{"compound": "gaseous Te(SiH3)Cl", "system": "name: chloro(silyl)tellurium", "method": "G0W0@ωB97X-D3(BJ)//ωB97X-D3(BJ)", "remark": "not checked against measurements", "binding energy of occupied level 8 counted down from the HOMO, degenerate levels counted once [eV]": 17.8, "binding energy of occupied level 9 counted down from the HOMO, degenerate levels counted once [eV]": 20.0, "binding energy of occupied level 10 counted down from the HOMO, degenerate levels counted once [eV]": 25.1}
{"compound": "gaseous Zn(EtCp)2", "system": "name: bis(ethylcyclopentadienyl)zinc", "method": "G0W0@ωB97X-D3(BJ)//ωB97X-D3(BJ)", "remark": "not checked against measurements", "binding energy of occupied level 8 counted down from the HOMO, degenerate levels counted once [eV]": 13.1, "binding energy of occupied level 9 counted down from the HOMO, degenerate levels counted once [eV]": 13.5, "binding energy of occupied level 10 counted down from the HOMO, degenerate levels counted once [eV]": 13.6, "binding energy of occupied level 11 counted down from the HOMO, degenerate levels counted once [eV]": 13.9, "binding energy of occupied level 12 counted down from the HOMO, degenerate levels counted once [eV]": 14.3, "binding energy of occupied level 13 counted down from the HOMO, degenerate levels counted once [eV]": 14.5}
{"compound": "gaseous ZnFI", "system": "name: fluoroiodozinc", "method": "G0W0@ωB97X-D3(BJ)//ωB97X-D3(BJ)", "remark": "not checked against measurements", "binding energy of occupied level 8 counted down from the HOMO, degenerate levels counted once [eV]": 34.9}
{"compound": "gaseous TeH(CF3)", "system": "name: hydrido(trifluoromethyl)tellurium", "method": "G0W0@ωB97X-D3(BJ)//ωB97X-D3(BJ)", "remark": "not checked against measurements", "binding energy of occupied level 8 counted down from the HOMO, degenerate levels counted once [eV]": 20.3, "binding energy of occupied level 9 counted down from the HOMO, degenerate levels counted once [eV]": 21.6, "binding energy of occupied level 10 counted down from the HOMO, degenerate levels counted once [eV]": 23.5, "binding energy of occupied level 11 counted down from the HOMO, degenerate levels counted once [eV]": 38.3, "binding energy of occupied level 12 counted down from the HOMO, degenerate levels counted once [eV]": 40.9}
{"compound": "gaseous In(acac)3", "system": "name: tris(acetylacetonato)indium", "method": "G0W0@ωB97X-D3(BJ)//ωB97X-D3(BJ)", "remark": "not checked against measurements", "binding energy of occupied level 8 counted down from the HOMO, degenerate levels counted once [eV]": 13.4, "binding energy of occupied level 9 counted down from the HOMO, degenerate levels counted once [eV]": 13.5, "binding energy of occupied level 10 counted down from the HOMO, degenerate levels counted once [eV]": 14.1, "binding energy of occupied level 11 counted down from the HOMO, degenerate levels counted once [eV]": 14.2, "binding energy of occupied level 12 counted down from the HOMO, degenerate levels counted once [eV]": 14.3, "binding energy of occupied level 13 counted down from the HOMO, degenerate levels counted once [eV]": 14.5}
{"compound": "gaseous GaCl2Br", "system": "name: bromodichlorogallium", "method": "G0W0@ωB97X-D3(BJ)//ωB97X-D3(BJ)", "remark": "not checked against measurements", "binding energy of occupied level 8 counted down from the HOMO, degenerate levels counted once [eV]": 24.6, "binding energy of occupied level 9 counted down from the HOMO, degenerate levels counted once [eV]": 25.1, "binding energy of occupied level 10 counted down from the HOMO, degenerate levels counted once [eV]": 25.7, "binding energy of occupied level 11 counted down from the HOMO, degenerate levels counted once [eV]": 28.4, "binding energy of occupied level 12 counted down from the HOMO, degenerate levels counted once [eV]": 28.5}